At the r2SCAN with HSE06 band edges level, Ir on Bi's site in Aurivillius-phase SrBi2Ta2O9 (Cmc21) (with the pure elements as reservoirs) (remark: not checked against measurements) shows a formation energy with Fermi level in mid gap of 3.53 eV and a most stable charge with Fermi level in mid gap of 1 e.
According to HSE06, a cobalt-on-gallium substitution in CuAu-ordered GaAlAs2 (ordered alloy, elemental reference states for all atomic chemical potentials) (remark: a hybrid suits this metal reservoir poorly; not checked against measurements) has a formation energy with Fermi level in mid gap of 0.65 eV, a most stable charge with Fermi level in mid gap of -1 e, a formation energy with Fermi level at valence band top (charge 0) of 1.37 eV and a formation energy with Fermi level at valence band top (charge -1) of 1.57 eV.
According to r2SCAN with HSE06 band edges, an erbium-on-magnesium substitution in cubic MgZn3Se4 (P-43m) (ordered alloy, elemental reference states for all atomic chemical potentials) (remark: the guest's 4f shell is frozen; not checked against measurements) has a formation energy with Fermi level in mid gap of -0.82 eV and a most stable charge with Fermi level in mid gap of 1 e.
According to HSE06, a hafnium-on-aluminum substitution in cubic InAl3P4 (P-43m) (ordered alloy, elemental reference states for all atomic chemical potentials) (remark: a hybrid suits this metal reservoir poorly; not checked against measurements) has a formation energy with Fermi level in mid gap of 0.59 eV, a most stable charge with Fermi level in mid gap of 1 e, a formation energy with Fermi level at valence band top (charge +1) of -0.61 eV and a formation energy with Fermi level at valence band top (charge 0) of 1.33 eV.
At the HSE06 level, interstitial C in rock-salt PbSe (Fm-3m) (with the pure elements as reservoirs) (remark: a lower state may be missing; not checked against measurements) shows a formation energy with Fermi level in mid gap of 5.02 eV, a most stable charge with Fermi level in mid gap of 0.00 e, a formation energy with Fermi level at valence band top (charge +4) of 4.40 eV, a formation energy with Fermi level at valence band top (charge +2) of 4.61 eV, a formation energy with Fermi level at valence band top (charge 0) of 5.02 eV and a formation energy with Fermi level at valence band top (charge -2) of 6.06 eV.
At the HSE06 level, a silver interstitial in cubic BN (F-43m) (each chemical potential set to the energy per atom of the pure element) (remark: a lower state may be missing; not converged with the cell's size; the guest may have taken a host atom's site; not checked against measurements) shows a formation energy with Fermi level in mid gap of 19.72 eV, a most stable charge with Fermi level in mid gap of 1 e, a formation energy with Fermi level at valence band top (charge +1) of 16.82 eV, a formation energy with Fermi level at valence band top (charge -1) of 22.68 eV and a formation energy with Fermi level at valence band top (charge -3) of 34.02 eV.
At the rev-vdW-DF2 with HSE06 band edges level, a scandium-on-yttrium substitution in rhombohedral YOF (R-3m) (each chemical potential set to the energy per atom of the pure element) (remark: not checked against measurements) shows a formation energy with Fermi level in mid gap of 0.74 eV and a most stable charge with Fermi level in mid gap of 0.00 e.
According to r2SCAN with HSE06 band edges, a scandium-on-zirconium substitution in HfZrO4 (P-1) (ordered alloy, elemental reference states for all atomic chemical potentials) (remark: not checked against measurements) has a formation energy with Fermi level in mid gap of 0.86 eV and a most stable charge with Fermi level in mid gap of -1 e.
According to r2SCAN+rVV10 with HSE06 band edges, a gold-on-arsenic substitution in monoclinic As2Se3 (C2/m) (4i site, CN = 3 (Se), d_avg = 2.47 Å, each μ equal to that of the pure element) (remark: a lower state may be missing; not checked against measurements) has a formation energy with Fermi level in mid gap of 0.80 eV and a most stable charge with Fermi level in mid gap of -2 e.
According to rev-vdW-DF2 with HSE06 band edges, Fe on Pb's site in PbZrO3 (Pbam) (on the 4g site with 4 O neighbours at a mean 2.50 Å, with the pure elements as reservoirs) (remark: not checked against measurements) has a formation energy with Fermi level in mid gap of 1.49 eV and a most stable charge with Fermi level in mid gap of 1 e.
According to rev-vdW-DF2 with HSE06 band edges, a bismuth-on-arsenic substitution in luzonite-type Ga3AlAs4 (ordered alloy, elemental reference states for all atomic chemical potentials) (remark: not checked against measurements) has a formation energy with Fermi level in mid gap of 1.45 eV and a most stable charge with Fermi level in mid gap of 0.00 e.
According to rev-vdW-DF2 with HSE06 band edges, Ce on Zr's site in ZrSiO4 (I41/amd) (with the pure elements as reservoirs) (remark: not checked against measurements) has a formation energy with Fermi level in mid gap of 1.02 eV and a most stable charge with Fermi level in mid gap of 0.00 e.
According to rev-vdW-DF2 with HSE06 band edges, a zinc-on-magnesium substitution in MgAl2O4 spinel (Fd-3m) (each chemical potential set to the energy per atom of the pure element) (remark: not checked against measurements) has a formation energy with Fermi level in mid gap of 2.50 eV and a most stable charge with Fermi level in mid gap of 0.00 e.
According to HSE06, a tin-on-antimony substitution in tetragonal GaAlSb2 (P-4m2) (ordered alloy, elemental reference states for all atomic chemical potentials) (remark: not checked against measurements) has a formation energy with Fermi level in mid gap of 0.92 eV, a most stable charge with Fermi level in mid gap of -1 e, a formation energy with Fermi level at valence band top (charge 0) of 1.36 eV and a formation energy with Fermi level at valence band top (charge -1) of 1.46 eV.
According to r2SCAN+rVV10 with HSE06 band edges, a hydrogen interstitial in zincblende CdTe (each chemical potential set to the energy per atom of the pure element) (remark: not checked against measurements) has a formation energy with Fermi level in mid gap of 1.10 eV and a most stable charge with Fermi level in mid gap of 1 e.
According to r2SCAN with HSE06 band edges, a bromine-on-oxygen substitution in tetragonal perovskite BaTiO3 (at the 1b position with 2 titanium neighbors averaging 2.05 Å away, atoms exchanged with the elements in their pure form) (remark: the perfect host is probably unstable at 0 K; not checked against measurements) has a formation energy with Fermi level in mid gap of 3.92 eV and a most stable charge with Fermi level in mid gap of 1 e.